DFT results

We ran r2SCAN on Au3Co2NiO6 (C2/m) (remark: not the ground state) and found that its ΔEf is -0.9 eV atom⁻¹. When W8NbMo (P-1, #2) is calculated with vdW-DF2, the ΔEf is 0.0 eV atom⁻¹.